Pu2Ni2Sn (P4/mbm) by DFT (r2SCAN) → tin 5s occupation number per atom 1.2, mean energy of the filled tin 5s states measured from the Fermi level -7.71 eV, tin 5p occupation number per atom 2.4, mean energy of the filled tin 5p states measured from the Fermi level -2.76 eV
Am3AlO5 (No. 140) by DFT (r2SCAN) → oxygen 2p occupation number per atom 4.9, mean energy of the filled oxygen 2p states measured from the Fermi level -5.28 eV
RaB2C2 (No. 140) by DFT (r2SCAN) → V_zz at the Ra nucleus -55.5 ×10²¹ V/m², (V_xx − V_yy)/V_zz at the Ra site 0.00, V_zz at the B nucleus 2.71 ×10²¹ V/m², (V_xx − V_yy)/V_zz at the B site 0.12, magnitude of C_Q(B) 2.66 MHz, highest nuclear quadrupole resonance frequency of boron 1.33 MHz
AuPtYLa (No. 38) by DFT (r2SCAN) → platinum 5d occupation number per atom 9.0, mean energy of the filled platinum 5d states measured from the Fermi level -3.24 eV, gold 5d occupation number per atom 9.5, mean energy of the filled gold 5d states measured from the Fermi level -5.36 eV
In2Ag4CaBa (No. 166) by DFT (r2SCAN) → (ρλ)_max (worst transport axis) 32.2 ×10⁻¹⁶ Ω m²
GaAu3Sr2Ge4 (No. 115) by DFT (r2SCAN) → real dielectric function ε_1(633 nm) 0.07, imaginary part of the dielectric constant at a wavelength of 633 nm 15
C8H12CuN4O6V2 (No. 14) by r2SCAN+rVV10 → calculated E_gap 1.78 eV
AuAg2Y2 (No. 139) by DFT (r2SCAN) → reflectivity (450 nm) 41 %, reflectivity (550 nm) 46 %, reflectivity (633 nm) 53 %, reflectivity (650 nm) 52 %
ordered Ge0.25Si0.75 (No. 115) by DFT (r2SCAN) → bandgap pressure coefficient α_P -21.5 meV/GPa, calculated bandgap volume deformation potential α_V 1.96 eV, calculated direct band gap deformation potential ∂E_g,dir/∂ln V 1.73 eV, bulk modulus (K) 90.9 GPa
NpTl8S6 (No. 148) by hybrid DFT (HSE06) → calculated E_gap 1.75 eV
Pd3YbB (No. 221) by DFT (r2SCAN) → bare Drude plasma energy 3.39 eV, smallest principal Drude plasma energy ħω_p 3.25 eV, solar absorptivity of the opaque material 44 %, luminous transmittance of a 10 nm thick film 24 %, ⟨ε_2^inter⟩ (800–2500 nm) 27
ZnMn2N (No. 63) by DFT (r2SCAN) → atomic volume 11.7 A^3/atom
WScSi (No. 62) by DFT (r2SCAN) → C_abs/V of a small sphere in water (400–700 nm) 12 μm²/μm³, C_abs/V of a small sphere in water (700–1350 nm) 4.7 μm²/μm³
ZnBaAsO (No. 164) by DFT (r2SCAN) → real dielectric function ε_1(633 nm) 8.5, imaginary part of the dielectric constant at a wavelength of 633 nm 3.0
K3Ca2TaO6 (C2/m) by DFT (r2SCAN) → first-neighbor distance r(Ta–O) 2.03 Å, first-neighbor distance r(Ca–O) 2.37 Å, first-neighbor distance r(K–O) 2.65 Å
Tl3Br7Cl (Cm) by r2SCAN+rVV10 → V_zz at the Cl nucleus -3.63 ×10²¹ V/m², (V_xx − V_yy)/V_zz at the Cl site 0.91, magnitude of C_Q(Cl) 7.16 MHz, highest nuclear quadrupole resonance frequency of chlorine 4.05 MHz
UY3Cs3Se8 (No. 166) by r2SCAN+rVV10 → V_zz at the Cs nucleus -13.0 ×10²¹ V/m², (V_xx − V_yy)/V_zz at the Cs site 0.50, magnitude of C_Q(Cs) 1.08 MHz, highest nuclear quadrupole resonance frequency of cesium 0.225 MHz, V_zz at the Y nucleus 1.70 ×10²¹ V/m², (V_xx − V_yy)/V_zz at the Y site 0.19
ordered Zr0.8Ti0.2Fe (No. 123) by DFT (r2SCAN) → atomic volume 16.1 A^3/atom
TaP2O7 (No. 4) by DFT (r2SCAN) → atomic volume 14.0 A^3/atom
Hf2NaK3O6 (No. 12) by DFT (r2SCAN) → m_h* at 18° from [10−1] 2.3 m0, m_h* along b 4.9 m0, m_h* at 10° from [101] 6.8 m0
ZnAu2Sr2 (No. 71) by DFT (r2SCAN) → average Bader charge of Sr 1.35 e, average Bader charge of Au -1.30 e, average Bader charge of Zn -0.11 e
Ga4AuIr3La2 (No. 115), Ir-193 Mossbauer data by DFT (r2SCAN) → ⟨δ⟩ relative to Ir metal 0.64 mm/s
SrYAgTeSe2 (Cmcm) by r2SCAN+rVV10 shifted to the HSE06 gap → refractive index in the long-wavelength limit 2.63, ε_inf 6.90, real refractive index (589 nm) 2.87, Δn(λ → ∞) 0.039, birefringence Δn at 589 nm 0.065, photon energy at which the direct absorption coefficient reaches 1 μm⁻¹ 2.69 eV
Ca4YO(BO3)3 (Cm) by DFT (r2SCAN) → average Bader charge of Ca 1.61 e, average Bader charge of Y 2.27 e, average Bader charge of B 2.40 e, average Bader charge of O -1.59 e